{"compound": "Sr3Gd4O9", "space_group": "R3", "method": "DFT (r2SCAN)", "Sr phonon band center [cm⁻¹]": 131, "Gd phonon band center [cm⁻¹]": 143, "O phonon band center [cm⁻¹]": 342}
{"compound": "MnIn2Cr2S6", "space_group": "C2/m", "method": "DFT (r2SCAN)", "Mn phonon band center [cm⁻¹]": 143, "In phonon band center [cm⁻¹]": 102, "Cr phonon band center [cm⁻¹]": 200, "S phonon band center [cm⁻¹]": 218}
{"compound": "Ti3O5", "space_group": "C2/m", "method": "r²SCAN+U", "Ti phonon band center [cm⁻¹]": 289, "O phonon band center [cm⁻¹]": 434}
{"compound": "Cs2NaAsO4", "space_group": "P2_1/m", "method": "DFT (r2SCAN)", "Cs phonon band center [cm⁻¹]": 66, "Na phonon band center [cm⁻¹]": 198, "As phonon band center [cm⁻¹]": 318, "O phonon band center [cm⁻¹]": 397}
{"compound": "CaV2(PO4)3", "space_group": "C2", "method": "r²SCAN+U", "Ca phonon band center [cm⁻¹]": 191, "V phonon band center [cm⁻¹]": 314, "P phonon band center [cm⁻¹]": 639, "O phonon band center [cm⁻¹]": 500}
{"compound": "RbBa2BiO5", "space_group": "Immm", "method": "DFT (r2SCAN)", "Rb phonon band center [cm⁻¹]": 64, "Ba phonon band center [cm⁻¹]": 111, "Bi phonon band center [cm⁻¹]": 156, "O phonon band center [cm⁻¹]": 323}
{"compound": "Ba2Ir3O9", "space_group": "I23", "method": "DFT (r2SCAN)", "Ba phonon band center [cm⁻¹]": 96, "Ir phonon band center [cm⁻¹]": 194, "O phonon band center [cm⁻¹]": 448}
{"compound": "ordered Sr0.5Ca0.5In2O4", "space_group": "R3m", "method": "DFT (r2SCAN)", "Sr phonon band center [cm⁻¹]": 164, "Ca phonon band center [cm⁻¹]": 251, "In phonon band center [cm⁻¹]": 162, "O phonon band center [cm⁻¹]": 399}
{"compound": "VFeP", "space_group": "Pnma", "method": "DFT (r2SCAN)", "V phonon band center [cm⁻¹]": 227, "Fe phonon band center [cm⁻¹]": 280, "P phonon band center [cm⁻¹]": 380}
{"compound": "Bi2O2Te", "space_group": "I4/mmm", "method": "DFT (r2SCAN)", "first moment of the normalized phonon density of states [cm⁻¹]": 181, "Debye temperature θ_D from the average phonon frequency [K]": 346, "largest frequency gap in the phonon band structure [cm⁻¹]": 62, "vibrational energy at 0 K [meV per atom]": 33.6, "constant-volume specific heat (Cv, 298 K) [kJ/(kg K)]": 0.197}
{"compound": "CaBi2HfO6", "space_group": "R3", "method": "DFT (r2SCAN)", "Ca phonon band center [cm⁻¹]": 245, "Bi phonon band center [cm⁻¹]": 99, "Hf phonon band center [cm⁻¹]": 155, "O phonon band center [cm⁻¹]": 372}
{"compound": "Sr2CuRhO5", "space_group": "Cmc2_1", "method": "DFT (r2SCAN)", "first moment of the normalized phonon density of states [cm⁻¹]": 298, "Debye temperature θ_D from the average phonon frequency [K]": 571, "largest frequency gap in the phonon band structure [cm⁻¹]": 152, "vibrational energy at 0 K [meV per atom]": 55.4, "constant-volume specific heat (Cv, 298 K) [kJ/(kg K)]": 0.438}